DFT results

Within r²SCAN and r²SCAN+rVV10, orthorhombic MgCd2Se3 [Imm2] (remark: signs depend on the cell's orientation) is found to have a r51 (ionic) of 0.73 pm/V, a r13 (ionic) of 0.74 pm/V, a r42 (ionic) of -0.52 pm/V, a r23 (ionic) of -0.40 pm/V and a r33 (ionic) of 0.09 pm/V.